First-principles data

Be5Mn9Si13 (I4mm, No. 107); DFT (r2SCAN); volume 10.4 Å³ per atom
lutetium hydroxide (Lu(OH)3) (P6_3, No. 173); r²SCAN+D4; volume 9.5 Å³ per atom
ScTeI (Pmmn, No. 59); rev-vdW-DF2; volume 33.2 Å³ per atom
Ni6MnV (P4/mmm, No. 123); r²SCAN+rVV10; volume 10.9 Å³ per atom